Calculated properties

## In:CdS in the wurtzite (P6₃mc) structure at [In] = 5.5×10²⁰ cm⁻³, i.e. 2.78% of the Cd sites, neutral dopant repeated periodically, cell clamped at the dopant-free r2SCAN+rVV10 lattice, SO coupling ignored
LAK on r²SCAN geometries results
remark: the same calculation in HSE06 missed its lab check
rise of the absorption edge (undoped host with as many electrons in rigid bands): 1.026 eV
optical effective mass (undoped host with as many electrons in rigid bands): 0.382 m_e
unscreened plasma energy (undoped host with as many electrons in rigid bands): 1.41 eV

## CdTe (F-43m) with Cl on 3.12% of the Te sites (4.5×10²⁰ cm⁻³), periodic array of neutral dopants, at the undoped r2SCAN+rVV10 lattice, no spin-orbit coupling
r2SCAN results
remark: the same calculation in HSE06 missed its lab check; the sampled k-points may miss some valleys
rise of the absorption edge (undoped host with as many electrons in jellium): 1.101 eV
optical effective mass (undoped host with as many electrons in jellium): 0.360 m_e
unscreened plasma energy (undoped host with as many electrons in jellium): 1.32 eV